Ti5Si4 (Pnma) | r²SCAN | mass density: 4.30 g/cc | E_hull (compound itself excluded from the hull): -17 meV per atom | E_coh: 5.49 eV per atom | density of states at the Fermi energy: 0.52 per eV per atom; vs measured: Ti5Si4 (tetragonal, P41212): density = 4.25 g/cm³
HfCuSiAs (P4/nmm) | r²SCAN | mass density: 9.03 g/cc | E_hull (compound itself excluded from the hull): 12 meV per atom | E_coh: 5.04 eV per atom | density of states at the Fermi energy: 0.15 per eV per atom
GaPO₄ (#180) | r²SCAN | mass density: 3.03 g/cc | E_hull (compound itself excluded from the hull): 49 meV per atom | E_coh: 5.19 eV per atom; vs measured: GaPO4 (trigonal, P3121): density = 3.567 g/cm³
κ-W₄Hf₉B | r²SCAN | mass density: 14.47 g/cc | E_hull (compound itself excluded from the hull): 12 meV per atom | E_coh: 6.98 eV per atom | density of states at the Fermi energy: 0.54 per eV per atom
hexagonal GaInO₃ (#194) | r²SCAN | mass density: 6.71 g/cc | E_hull (compound itself excluded from the hull): -2 meV per atom | E_coh: 4.72 eV per atom
B2 YRh (Pm-3m) | r²SCAN | mass density: 7.99 g/cc | E_hull (compound itself excluded from the hull): -81 meV per atom | E_coh: 5.65 eV per atom | density of states at the Fermi energy: 0.44 per eV per atom
lanthanum zirconium oxide La₂ZrO₅ (#62) | GGA-PBEsol | mass density: 5.78 g/cc | E_hull (compound itself excluded from the hull): 17 meV per atom
YRh2Si (P63/mmc) | r²SCAN | mass density: 8.11 g/cc | E_hull (compound itself excluded from the hull): 21 meV per atom | E_coh: 5.99 eV per atom | density of states at the Fermi energy: 0.34 per eV per atom
strontium aluminum oxide SrAl₂O₄ (#4) | r2SCAN+rVV10 | mass density: 3.60 g/cc | E_hull (compound itself excluded from the hull): -1 meV per atom | E_coh: 6.33 eV per atom
yttrium zirconium nitride Y₃Zr₂N₄ (#12) | r²SCAN | mass density: 6.09 g/cc | E_hull (compound itself excluded from the hull): 42 meV per atom | E_coh: 6.50 eV per atom | density of states at the Fermi energy: 0.29 per eV per atom
Nb₄B₃C₂ (#63) | r²SCAN | mass density: 7.42 g/cc | E_hull (compound itself excluded from the hull): -2 meV per atom | E_coh: 7.38 eV per atom | density of states at the Fermi energy: 0.18 per eV per atom
CdSe₂O₅ (#15) | r2SCAN+rVV10 | mass density: 4.96 g/cc | E_hull (compound itself excluded from the hull): -2 meV per atom | E_coh: 3.64 eV per atom
calcium nickel phosphide Ca₂Ni₆P₅ (#139) | r²SCAN | mass density: 5.56 g/cc | E_hull (compound itself excluded from the hull): 16 meV per atom | E_coh: 4.59 eV per atom | density of states at the Fermi energy: 0.53 per eV per atom
orthorhombic NiGe | r²SCAN | mass density: 8.20 g/cc | E_hull (compound itself excluded from the hull): -38 meV per atom | E_coh: 4.53 eV per atom | density of states at the Fermi energy: 0.29 per eV per atom
wurtzite-derived Zn₂PN₃ | r²SCAN | mass density: 5.40 g/cc | E_hull (compound itself excluded from the hull): -202 meV per atom | E_coh: 4.00 eV per atom
HfMoP (P-62m) | r²SCAN | mass density: 10.83 g/cc | E_hull (compound itself excluded from the hull): -76 meV per atom | E_coh: 6.16 eV per atom | density of states at the Fermi energy: 0.33 per eV per atom
cobalt germanide CoGe₂ (#64) | r²SCAN | mass density: 8.00 g/cc | E_hull (compound itself excluded from the hull): 60 meV per atom | E_coh: 4.17 eV per atom | density of states at the Fermi energy: 0.33 per eV per atom; vs measured: CoGe2 (face-centered orthorhombic): density = 7.5 g/cm³
AsTeSe₂ (#15) | r2SCAN+D4 | mass density: 4.66 g/cc | E_hull (compound itself excluded from the hull): 50 meV per atom
behierite (TaBO₄) | r²SCAN | mass density: 8.00 g/cc | E_hull (compound itself excluded from the hull): -64 meV per atom | E_coh: 7.14 eV per atom; vs measured: density = 7.86 g/cm³ (behierite)
chromium germanide CrGe₂ (#139) | GGA-PBEsol | mass density: 8.11 g/cc | E_hull (compound itself excluded from the hull): 42 meV per atom | density of states at the Fermi energy: 0.16 per eV per atom
magnesium tantalum nitride Mg₅Ta₃N₈ (#166) | r²SCAN | mass density: 7.78 g/cc | E_hull (compound itself excluded from the hull): 36 meV per atom | E_coh: 5.72 eV per atom | density of states at the Fermi energy: 0.16 per eV per atom
barium tantalum oxide BaTaO₃ (#221) | r²SCAN | mass density: 8.88 g/cc | E_hull (compound itself excluded from the hull): 39 meV per atom | E_coh: 6.82 eV per atom | density of states at the Fermi energy: 0.23 per eV per atom
LaInO (P4/nmm) | r²SCAN | mass density: 6.25 g/cc | E_hull (compound itself excluded from the hull): 29 meV per atom | E_coh: 5.34 eV per atom | density of states at the Fermi energy: 0.48 per eV per atom
calcium iodide CaI₂ (#164) | r2SCAN+rVV10 | mass density: 4.05 g/cc | E_hull (compound itself excluded from the hull): -704 meV per atom | E_coh: 3.56 eV per atom; vs measured: density = 3.96 g/cm³ (288 to 298 K), cohesive energy = 221.3 kcal/mol